Computed values

cubic Y2O3 [Ia-3], Zr on Y's site next to a vacancy of O, charge -1, on the Y site with 6 O at 2.25 to 2.33 Å / r2SCAN meta-GGA (remark: such values missed their lab check, which had only other elements; the ground state's spin is unsure) / Y 3d initial-state CLS (binding-energy scale, perfect-crystal reference) of one atom at a distance of 2.8 Å from the defect centre: -0.14 eV / Y 3d initial-state CLS (binding-energy scale, perfect-crystal reference) of one atom at a distance of 2.9 Å from the defect centre: -0.10 eV / Y 3d initial-state CLS (binding-energy scale, perfect-crystal reference) of one atom at a distance of 3.2 Å from the defect centre: -0.17 eV / Y 3d initial-state CLS (binding-energy scale, perfect-crystal reference) of one atom at a distance of 3.5 Å from the defect centre: -0.14 eV / initial-state Y 3d core-level binding-energy shift relative to the perfect crystal (single atom 3.9 Å from the defect center, lower value of the 2 inequivalent sites at that distance): -0.29 eV / initial-state ΔEB(Y 3d) w.r.t. perfect crystal (one atom at r = 3.9 Å from defect center, higher-valued of 2 site types at this r): -0.12 eV